Calculated properties

Formula & Symmetry & System & Theory & Remark & Result \\
\hline
ZrTa$_{2}$SiC$_{4}$ & P3m1 & (11$\bar{2}$0) facet, 6.7 Å slab & PET-OMat-S (machine-learned potential) & - & surface energy per unit area 1.64 J/m2 \\
SrLaCuSe$_{3}$ & P2$_{1}$/m & (010) facet, 10.3 Å slab & HISS+SOC & - & theoretical energy gap 2.29 eV \\
Sc$_{3}$SeS$_{2}$ & Immm & (001) facet, 5.6 Å slab & hybrid DFT (HSE06) & - & theoretical energy gap 0.00 eV \\
Sc$_{3}$Ir$_{2}$Zn & P4/mmm & (110) facet, 9.0 Å slab & DFT-PBEsol & doubtful & D(E) averaged from about 0.2 eV below to about 0.2 eV above E$_{F}$ 0.709 states/eV per atom \\
Zn2SnGeP4 & I-4 & Cd substituting for Zn (site 2 of 2), 1 in 10 & DFT (r2SCAN) & - & theoretical widest gap in the density of states around E$_{F}$ 1.424 eV; theoretical gap between the highest occupied and lowest unoccupied levels 1.424 eV \\
Mg2La3Pt2AuIn & Amm2 & (010) surface, 19.7 Å film & DFT-PBEsol & - & electron work function 2.86 eV \\
CrAu8Ag2 & P-1 & (100) surface, 9.8 Å film & hybrid DFT (HSE06) & not the ground state & D(E) averaged from about 0.2 eV below to about 0.2 eV above E$_{F}$ 0.280 states/eV per atom; spin polarization ratio near the Fermi energy -3.68 %; maximum local spin moment 4.064 μB \\
ordered Ta$_{8}$Al$_{0.5}$Ga$_{0.5}$ & C2/m & - & DFT-PBEsol & - & crystal density 15.80 g/cm^3; mean nearest-neighbour distance 2.819 Å; lattice parameter c 6.723 Å; average distance between Al and its 8 nearest neighbours 2.827 Å; average distance between Ga and its 8 nearest neighbours 2.820 Å \\